{"compound": "orthorhombic CuAu₂Pd₅", "space_group": "Pbam, orthorhombic", "system": "neutral antisite Pd on the Cu sublattice, 32-atom cell, from the pure elements", "method": "r2SCAN", "formation energy [eV]": 0.23}
{"compound": "rhombohedral GaCu₂NiSc₄", "space_group": "R-3m, rhombohedral", "system": "neutral missing Ga atom, 32-atom cell, from the pure elements", "method": "BEEF-vdW", "remark": "doubtful: it includes the strain energy of another functional's geometry", "formation energy [eV]": 1.93}
{"compound": "orthorhombic Ni₅Co₄Mn₃", "space_group": "Amm2, orthorhombic", "system": "neutral antisite Mn on the Co sublattice (next to 2 Co, 4 Mn and 6 Ni), 24-atom cell, from the pure elements", "method": "PBEsol", "remark": "doubtful", "formation energy [eV]": -0.43}
{"compound": "orthorhombic Hf₂YN₃", "space_group": "Immm, orthorhombic", "system": "neutral missing N atom (site 1 of 2), 30-atom cell, from the pure elements", "method": "PET-OMat-S (machine-learned potential)", "formation energy [eV]": 3.67}
{"compound": "tetragonal Ir₄LaSrGe₄", "space_group": "P4/mmm, tetragonal", "system": "neutral antisite Ir on the Ge sublattice (site 1 of 2), 30-atom cell, from the pure elements", "method": "vdW-DF2", "remark": "doubtful: it includes the strain energy of another functional's geometry", "formation energy [eV]": 0.14}
{"compound": "trigonal Al₈Zr₃Y", "space_group": "P3m1, trigonal", "system": "neutral missing Al atom (site 2 of 4), 36-atom cell, from the pure elements", "method": "PET-OMat-S (machine-learned potential)", "formation energy [eV]": 2.02}
{"compound": "orthorhombic Cu₂BaS₂", "space_group": "Pnma, orthorhombic", "system": "neutral missing S atom (site 2 of 2), 40-atom cell, from the pure elements", "method": "optB88-vdW", "remark": "doubtful: it includes the strain energy of another functional's geometry", "formation energy [eV]": 3.43}
{"compound": "Zr5Ti3N8", "space_group": "Cmm2", "system": "neutral Ti vacancy (site 1 of 2), 32-atom cell, from the pure elements", "method": "r2SCAN", "formation energy [eV]": 2.96}
{"compound": "monoclinic RhMo₅Nb₆", "space_group": "C2/m, monoclinic", "system": "neutral missing Mo atom (site 3 of 3), 24-atom cell, from the pure elements", "method": "HSE06", "remark": "doubtful: it includes the strain energy of another functional's geometry", "formation energy [eV]": 2.88}
{"compound": "triclinic Pb₅Mg₂Se₇", "space_group": "P-1, triclinic", "system": "neutral missing Se atom (site 1 of 4), 28-atom cell, from the pure elements", "method": "HSE06", "remark": "doubtful: it includes the strain energy of another functional's geometry", "formation energy [eV]": 2.54}
{"compound": "rhombohedral RuScSr₂O₆", "space_group": "R-3, rhombohedral", "system": "neutral missing Sr atom, 30-atom cell, from the pure elements", "method": "MACE-MPA-0 (machine-learned potential)", "remark": "not the ground state", "formation energy [eV]": 6.72}
{"compound": "tetragonal Sn₁₂LaCa₃", "space_group": "P4/mmm, tetragonal", "system": "neutral N at an interstitial site, 32-atom cell, from the pure elements", "method": "optB88-vdW", "remark": "doubtful: it includes the strain energy of another functional's geometry", "formation energy [eV]": 0.63}
{"compound": "Cs2PdH2", "space_group": "Pnnm", "system": "neutral H vacancy, 30-atom cell, from the pure elements", "method": "LDA", "remark": "doubtful: it includes the strain energy of another functional's geometry", "formation energy [eV]": 1.63}
{"compound": "tetragonal cadmium indium selenide", "space_group": "I-42m, tetragonal", "system": "neutral missing In atom (site 2 of 2), 28-atom cell, from the pure elements", "method": "PET-OMat-S (machine-learned potential)", "formation energy [eV]": 3.49}
{"compound": "cubic SnNiLuLi", "space_group": "F-43m, cubic", "system": "neutral O at an interstitial site, 32-atom cell, from the pure elements", "method": "WC", "remark": "doubtful: it includes the strain energy of another functional's geometry", "formation energy [eV]": -2.48}
{"compound": "AgAuSn", "space_group": "F-43m", "system": "neutral Sn vacancy, 24-atom cell, from the pure elements", "method": "r2SCAN", "remark": "doubtful", "formation energy [eV]": 1.87}
{"compound": "cubic strontium scandate", "space_group": "Fd-3m, cubic", "system": "neutral missing Sr atom, 56-atom cell, from the pure elements", "method": "r2SCAN", "remark": "doubtful: it includes the strain energy of another functional's geometry", "formation energy [eV]": 9.46}
{"compound": "rhombohedral V₇Ti₆", "space_group": "R-3m, rhombohedral", "system": "neutral missing Ti atom (14-fold site), 52-atom cell, V-rich", "method": "LDA", "remark": "doubtful: it includes the strain energy of another functional's geometry", "formation energy [eV]": 2.83}
{"compound": "trigonal AcLiSbH", "space_group": "P3m1, trigonal", "system": "neutral missing Sb atom, 32-atom cell, from the pure elements", "method": "HSE06", "remark": "doubtful: it includes the strain energy of another functional's geometry", "formation energy [eV]": 4.08}
{"compound": "monoclinic ordered In₀.₁₂₅Ga₀.₅Al₀.₃₇₅N", "space_group": "Pm, monoclinic", "system": "neutral missing Ga atom (site 4 of 4), 64-atom cell, from the pure elements", "method": "vdW-DF2", "remark": "doubtful: it includes the strain energy of another functional's geometry", "formation energy [eV]": 6.16}
{"compound": "monoclinic Ge₇Si₄C", "space_group": "Cm, monoclinic", "system": "neutral antisite Si on the Ge sublattice (site 5 of 7), 36-atom cell, from the pure elements", "method": "PBEsol", "formation energy [eV]": -0.09}
{"compound": "monoclinic Co₃Ir₃Mo₂", "space_group": "Pm, monoclinic", "system": "neutral antisite Ir on the Co sublattice (site 1 of 3), 32-atom cell, from the pure elements", "method": "r2SCAN", "formation energy [eV]": -0.52}
{"compound": "orthorhombic TaMo₂TiSi₄", "space_group": "Pmm2, orthorhombic", "system": "neutral antisite Mo on the Ti sublattice, 32-atom cell, from the pure elements", "method": "optB88-vdW", "remark": "doubtful: it includes the strain energy of another functional's geometry", "formation energy [eV]": 0.97}
{"compound": "La2IrNi4Sb3", "space_group": "P-4m2", "system": "neutral La vacancy, 30-atom cell, from the pure elements", "method": "HSE06", "remark": "doubtful: it includes the strain energy of another functional's geometry", "formation energy [eV]": 4.76}
{"compound": "Cs2Pd2CoS4", "space_group": "Fmmm", "system": "neutral Co vacancy, 36-atom cell, from the pure elements", "method": "r2SCAN", "formation energy [eV]": 1.82}
{"compound": "Ba2Ag4SbAs3", "space_group": "P-4m2", "system": "neutral Ag vacancy (site 3 of 3), 30-atom cell, from the pure elements", "method": "SevenNet-0 (machine-learned potential)", "formation energy [eV]": -0.23}
{"compound": "Ba2YAuO6", "space_group": "Fm-3m", "system": "neutral O vacancy, 40-atom cell, from the pure elements", "method": "r2SCAN+rVV10", "formation energy [eV]": 1.93}
{"compound": "orthorhombic Au₄V", "space_group": "Fmmm, orthorhombic", "system": "neutral missing Au atom (next to 12 Au), 30-atom cell, V-rich", "method": "r2SCAN", "formation energy [eV]": 0.44}
{"compound": "tetragonal CuBa₄NaC₂O₁₀", "space_group": "I-42m, tetragonal", "system": "neutral missing O atom (site 1 of 3), 36-atom cell, from the pure elements", "method": "r2SCAN+rVV10", "formation energy [eV]": 5.03}
{"compound": "trigonal Ga₄Zr₈CN₃", "space_group": "P-3m1, trigonal", "system": "neutral missing N atom (site 2 of 2), 48-atom cell, from the pure elements", "method": "r2SCAN+rVV10", "formation energy [eV]": 4.92}
{"compound": "cubic Pa₃P₄", "space_group": "I-43d, cubic", "system": "neutral missing Pa atom, 28-atom cell, Pa-rich", "method": "revTPSS", "remark": "doubtful: it includes the strain energy of another functional's geometry", "formation energy [eV]": 4.41}
{"compound": "MgZrNb2O8", "space_group": "C2", "system": "neutral O vacancy (site 2 of 4), 24-atom cell, from the pure elements", "method": "SevenNet-0 (machine-learned potential)", "formation energy [eV]": 5.26}